r2SCAN on HSE06 geometries run on low quartz (silicon dioxide), nearest-neighbor O_i–O_i pair, charge +1, spin 1/2, about C2 symmetry, nucleus: O with 2 Si at 1.62 to 1.63 Å, 2.57 Å from the atom with the most spin, mean of 2 alike (remark: in a test radical the isotropic part was over 25% off the all-electron value) finished: isotropic ¹⁷O hyperfine coupling a = -8.89 MHz, axial ¹⁷O hyperfine coupling b (A∥ = a + 2b) = -2.88 MHz
r2SCAN on HSE06 geometries run on monoclinic HfO2 (space group P21/c), Y on Hf's site, charge 0, spin 1/2, about C1 symmetry, nucleus: O with 3 Hf at 2.04 to 2.15 Å, 2.69 Å from the atom with the most spin (remark: a lower, rearranged state exists; in a test radical the isotropic part was over 25% off the all-electron value) finished: isotropic ¹⁷O hyperfine coupling a = -3.85 MHz, axial ¹⁷O hyperfine coupling b (A∥ = a + 2b) = -5.91 MHz